1. KUO3 (Pm-3m): DFT (r2SCAN) total magnetic moment per atom 0.00 μB/atom
2. tetragonal HfIrPt2 (P4/mmm, No. 123): DFT (r2SCAN) total magnetic moment per atom 0.00 μB/atom
3. Os2WGe (Fm-3m): DFT (r2SCAN) total magnetic moment per atom 0.00 μB/atom
4. monoclinic Zn2In2Te5 (C2, No. 5): DFT (r2SCAN) total magnetic moment per atom 0.00 μB/atom
5. Ba2Be3O4Te (P63/mmc): DFT-PBE total magnetic moment per atom 0.00 μB/atom
6. orthorhombic Ba3CaNd2Zn12 (Imm2, No. 44): DFT (r2SCAN) (remark: 4f moments left out) total magnetic moment per atom 0.00 μB/atom
7. CsCo2Cl5 (Cmmm): r2SCAN+U+rVV10 total magnetic moment per atom 0.00 μB/atom
8. AgBeBO3 (P21): r2SCAN+rVV10 total magnetic moment per atom 0.00 μB/atom
9. LaFe2Si2 (I4/mmm): DFT-PBE total magnetic moment per atom 0.00 μB/atom
10. tetragonal Ac2MnO4 (I4/mmm, No. 139): r2SCAN+rVV10 total magnetic moment per atom 0.00 μB/atom
11. trigonal Lu3Al5C6 (P3m1, No. 156): r2SCAN+D3 total magnetic moment per atom 0.00 μB/atom
12. triclinic (PHF2)(HPOF2) (P-1, No. 2): r2SCAN+rVV10 total magnetic moment per atom 0.00 μB/atom
13. Tl2SiCl6 (P63mc): r2SCAN+rVV10 total magnetic moment per atom 0.00 μB/atom
14. LaBiOSe2 (P4/nmm): r2SCAN+rVV10 total magnetic moment per atom 0.00 μB/atom
15. Cs2OsO4Cl2 (P-4m2): r2SCAN+rVV10 total magnetic moment per atom 0.00 μB/atom
16. orthorhombic NaMnTe2 (I212121, No. 24): DFT (r2SCAN) total magnetic moment per atom 0.00 μB/atom
17. tetragonal LiRhSiO4 (P4122, No. 91): DFT-PBEsol total magnetic moment per atom 0.00 μB/atom
18. sanmartinite (ZnWO4): DFT (r2SCAN) total magnetic moment per atom 0.00 μB/atom
19. hexagonal GdCoIr2B2 (P6/mmm, No. 191): DFT (r2SCAN) total magnetic moment per atom 1.13 μB/atom
20. Ba2AsCl (I41/amd): r2SCAN+rVV10 total magnetic moment per atom 0.00 μB/atom
21. Y5Si3Te12 (P2/m): r2SCAN+rVV10 total magnetic moment per atom 0.00 μB/atom
22. tetragonal LiBiO2 (P4mm, No. 99): r2SCAN+rVV10 total magnetic moment per atom 0.00 μB/atom
23. trigonal CuScS2 (P3m1, No. 156): DFT-PBE total magnetic moment per atom 0.00 μB/atom
24. tetragonal ZnBe4O5 (I-4, No. 82): DFT (r2SCAN) total magnetic moment per atom 0.00 μB/atom